Calculated properties

Within ωB97M-V/C-PCM//B3LYP-D4, the aqueous reaction H2O2 + H14Si9 (SMILES [SiH2]1[SiH]2[SiH2][SiH]3[SiH2][SiH]1[SiH2][SiH]3[SiH2]2) → H2O + H14OSi9 (SMILES O[Si]12[SiH2][SiH]3[SiH2][SiH]([SiH2][SiH]1[SiH2]3)[SiH2]2) (1 molar in pure water, molecules treated as undissociated, explicit solvent omitted) (remark: checked against only a few measurements) is found to have a Gibbs free energy change for the reaction at 25 °C of -392.0 kJ/mol. the aqueous-phase reaction between NH2OH and Sn(OH)3(OSn(OH)3) producing Sn(OH)3(ONH2) and Sn(OH)4 (1 molar in pure water, molecules treated as undissociated, explicit solvent omitted) was studied in ωB97M-V/SMD//B3LYP-D4 (remark: checked against only a few measurements), where its Gibbs free energy change for the reaction at 25 °C equals 6.8 kJ/mol and its electronic reaction energy equals 24.9 kJ/mol. Within LC-ωPBE-D3(BJ)/SMD//B3LYP-D4, the aqueous-phase reaction H2O + Si(NH2)3(NHSi(OH)3) → Si(OH)(NH2)3 + Si(OH)3(NH2) (1 molar in pure water, molecules treated as undissociated, explicit solvent omitted) (remark: checked against only a few measurements) is found to have a Gibbs free energy change for the reaction at 25 °C of -33.9 kJ/mol. Within LC-ωPBE-D3(BJ)/SMD//B3LYP-D4, the formation of Si(OH)3(OP(O)(OH)2) and B(OH)3 from Si(OH)3(OB(OH)2) and H3PO4 in water (1 molar in pure water, molecules treated as undissociated, explicit solvent omitted) (remark: checked against only a few measurements) is found to have a Gibbs free energy change for the reaction at 25 °C of -5.1 kJ/mol. the aqueous reaction with reactants Si(NH2)3(NHCH3) and H2O and products CH3(NH2) and Si(OH)(NH2)3 (1 molar in pure water, molecules treated as undissociated, explicit solvent omitted) was studied in ωB97M-V/C-PCM//B3LYP-D4 (remark: checked against only a few measurements), where its Gibbs free energy change for the reaction at 25 °C equals -55.1 kJ/mol. HCl + Y(OH)2(OYF(OH)(H2O))(H2O) → YFCl(OH)(H2O) + Y(OH)3(H2O) in aqueous solution (1 molar in pure water, molecules treated as undissociated, explicit solvent omitted) was studied in PBE0-D3(BJ)/SMD//B3LYP-D4 (remark: checked against only a few measurements), where its Gibbs free energy change for the reaction at 25 °C equals -34.1 kJ/mol. Within LC-ωPBE-D3(BJ)/SMD//B3LYP-D4, the aqueous reaction H2O2 + Sn(OH)3(OGa(OH)2(H2O)) → Sn(OH)3(OOH) + Ga(OH)3(H2O) (undissociated molecules at 1 mol/L in pure water, no explicit solvent) (remark: checked against only a few measurements) is found to have a Gibbs free energy change for the reaction at 25 °C of 21.9 kJ/mol. Within r2SCAN-D4/SMD//B3LYP-D4, the aqueous reaction H3PO4 + Sc(OH)2(NHSc(OH)2(H2O))(H2O) → Sc(OH)2(OP(O)(OH)2)(H2O) + Sc(OH)2(NH2)(H2O) (undissociated molecules at 1 mol/L in pure water, no explicit solvent) (remark: checked against only a few measurements) is found to have a Gibbs free energy change for the reaction at 25 °C of -105.3 kJ/mol. Within PBE0-D3(BJ)/SMD//B3LYP-D4, the formation of Si(NH2)3(OC(O)(CH3)) and SiH3(NHSiH3) from Si(NH2)3(N(SiH3)2) and CH3COOH in water (1 molar in pure water, molecules treated as undissociated, explicit solvent omitted) (remark: checked against only a few measurements) is found to have a Gibbs free energy change for the reaction at 25 °C of -22.2 kJ/mol. Within PBE0-D3(BJ)/SMD//B3LYP-D4, the aqueous reaction with reactants CH3C(O)OOH and SiF3(SiH3) and products CH3COOH and SiF3(OSiH3) (1 molar in pure water, molecules treated as undissociated, explicit solvent omitted) (remark: checked against only a few measurements) is found to have a Gibbs free energy change for the reaction at 25 °C of -511.5 kJ/mol. Within ωB97M-V/SMD//B3LYP-D4, the aqueous reaction with reactants Si(OH)3(CH3) and HF and products CH4 and SiF(OH)3 (1 molar in pure water, molecules treated as undissociated, explicit solvent omitted) (remark: checked against only a few measurements; the continuum hydrates HF too weakly) is found to have a Gibbs free energy change for the reaction at 25 °C of -133.4 kJ/mol and an electronic reaction energy of -130.0 kJ/mol. Within ωB97M-V/C-PCM//B3LYP-D4, the aqueous reaction CH3C(O)OOH + GeF3(SiH3) → CH3COOH + GeF3(OSiH3) (undissociated molecules at 1 mol/L in pure water, no explicit solvent) (remark: checked against only a few measurements) is found to have a Gibbs free energy change for the reaction at 25 °C of -403.0 kJ/mol.